DFT results

DFT-HSE06 run on orthorhombic PbGaPtBaGe in Aem2 finished: atomic volume = 24.3 Å³ per atom